DFT results

We ran r²SCAN on LaMg₂Pd₄Al (space group R3̄m) and found that its mean Bader basin volume (La) is 23.5 Å³, its mean Bader basin volume (Mg) is 6.0 Å³, its mean Bader basin volume (Pd) is 26.2 Å³ and its mean Bader basin volume (Al) is 7.5 Å³.
We ran r²SCAN on SrHfWO₆ (space group P3̄1c) and found that its volume is 14.5 Å³/atom.
We ran r²SCAN + SOC on BaSrNb4O12 (space group P4/mmm) and found that its valence spin splitting is 0.00 meV, its valence spin splitting coefficient α is 0.00 eV Å, its conduction spin splitting is 0.00 meV and its conduction spin splitting coefficient α is 0.00 eV Å.
We ran r²SCAN on Hf₃Ti₂Bi₄ (space group C2/m) and found that its sizes of spin moments (with spin-orbit coupling, Ti) is 0.81 μB.
We ran r²SCAN on CaLa2Ir (space group R-3m) and found that its energy of formation is -0.48 eV/atom.
We ran r²SCAN on SrPd₄BiAs₂ (space group P4/mmm) and found that its permittivity at 633 nm (ε1) is -1.7 and its permittivity at 633 nm (ε2) is 11.
When Y₂CoCu₃Ga₄ (space group P4̄m2) is calculated with r²SCAN, the elastic constant (C11) is 171 GPa, the elastic constant (C12) is 50.9 GPa, the elastic constant (C13) is 84.0 GPa, the elastic constant (C33) is 160 GPa, the elastic constant (C44) is 57.3 GPa and the elastic constant (C66) is 48.2 GPa.
We ran r²SCAN on CaAgIn₃ (space group I4mm) and found that its absorption of a small sphere in water (400 to 700 nm) is 12 μm²/μm³ and its absorption of a small sphere in water (700 to 1350 nm) is 4.3 μm²/μm³.
When PtRh₂Te₆ (space group P3̄1m) is calculated with r²SCAN+rVV10, the interband ε2 (0.5 eV) is 20, the interband ε2 (0.75 eV) is 26, the interband ε2 (1 eV) is 26, the interband ε2 (1.25 eV) is 26, the interband ε2 (1.5 eV) is 25 and the interband ε2 (2 eV) is 21.
When Sr2FeN2 (space group P-1) is calculated with r²SCAN, the gap slope with pressure is -8.9 meV/GPa, the computed gap slope with log volume is 0.65 eV, the computed least direct gap slope with log volume is 1.17 eV, the log moment slope with log volume is 0.39 and the hydrostatic bulk modulus is 73.0 GPa.
When K₂Li₂NpO₄ (space group C2/m) is calculated with r²SCAN, the nearest neighbours (Li–O) is 1.93 Å, the nearest neighbours (Np–O) is 2.22 Å and the nearest neighbours (K–O) is 2.82 Å.
We ran r²SCAN + SOC on FrCaH₃ (space group Pm3̄m) and found that its valence spin splitting is 0.00 meV, its valence spin splitting coefficient α is 0.00 eV Å, its conduction spin splitting is 0.00 meV and its conduction spin splitting coefficient α is 0.00 eV Å.
When Pd₂Pt (space group I4/mmm) is calculated with r²SCAN, the electrons per atom (filled shells, Pd 4d) is 9.2, the band centre from the Fermi level (filled shells, Pd 4d) is -2.72 eV, the electrons per atom (filled shells, Pt 5d) is 8.9 and the band centre from the Fermi level (filled shells, Pt 5d) is -3.12 eV.
We ran r²SCAN+rVV10 on C10H14N3O8P (space group P-1) and found that its distance to the next valence band is 0.02 eV.
When Hf₅Al₃ (space group P6₃/mcm) is calculated with r²SCAN, the log moment slope with log volume is -0.25 and the hydrostatic bulk modulus is 117 GPa.
When La₆RhPt₅ (space group C2/m) is calculated with r²SCAN, the plasma frequency is 4.44 eV, the rms Fermi velocity is 6.20 ×10⁵ m/s, the resistivity times mean free path is 16.6 ×10⁻¹⁶ Ω m², the lowest plasma frequency is 4.16 eV, the highest plasma frequency is 4.66 eV and the resistivity times mean free path along best axis is 15.5 ×10⁻¹⁶ Ω m².
When Ca₂RhO₄ (space group I4₁/acd) is calculated with r²SCAN, the field gradient Vzz (Ca) is -4.82 ×10²¹ V/m², the field gradient's asymmetry (Ca) is 0.68, the quadrupole coupling size (Ca) is 4.76 MHz, the highest NQR line (Ca) is 0.969 MHz, the field gradient Vzz (Rh) is 6.87 ×10²¹ V/m² and the field gradient's asymmetry (Rh) is 0.00.
We ran r²SCAN on In8GaSn5 (space group I-4) and found that its electrons per atom (filled shells, Ga 4p) is 1.9, its band centre from the Fermi level (filled shells, Ga 4p) is -3.61 eV, its electrons per atom (filled shells, Sn 5s) is 1.5, its band centre from the Fermi level (filled shells, Sn 5s) is -6.73 eV, its electrons per atom (filled shells, Sn 5p) is 2.4 and its band centre from the Fermi level (filled shells, Sn 5p) is -2.83 eV.
We ran r²SCAN on Ru₂Rh (space group Cmcm) and found that its elastic constant (C11) is 569 GPa, its elastic constant (C12) is 193 GPa, its elastic constant (C13) is 180 GPa, its elastic constant (C22) is 557 GPa, its elastic constant (C23) is 181 GPa and its elastic constant (C33) is 643 GPa.
We ran r²SCAN on Sr₂Pt₆BAs (space group I4mm) and found that its interband ε2 (0.5 eV) is 33, its interband ε2 (0.75 eV) is 36, its interband ε2 (1 eV) is 27, its interband ε2 (1.25 eV) is 27, its interband ε2 (1.5 eV) is 28 and its interband ε2 (2 eV) is 23.
We ran r²SCAN + SOC on K₂Mn₃(HPO₃)₄ (space group R3̄m) and found that its magnetic anisotropy constant is -0.14 MJ/m³ and its magnetic anisotropy energy is -0.088 meV per magnetic atom.
When Rb3YAc2S6 (space group C2/m) is calculated with r²SCAN + SOC, the valence spin splitting is 0.00 meV, the valence spin splitting coefficient α is 0.00 eV Å, the conduction spin splitting is 0.00 meV and the conduction spin splitting coefficient α is 0.00 eV Å.
When CaNiCuAs2 (space group I-4m2) is calculated with r²SCAN, the mean Bader charge (Ca) is 1.42 e, the mean Bader charge (Ni) is -0.05 e, the mean Bader charge (Cu) is 0.12 e and the mean Bader charge (As) is -0.74 e.
We ran r²SCAN+rVV10 on C₂₁H₁₇N (space group P1̄) and found that its electron mass (along b) is 2.9 m_e and its electron mass (at 7° from the normal to the ab plane) is 48 m_e.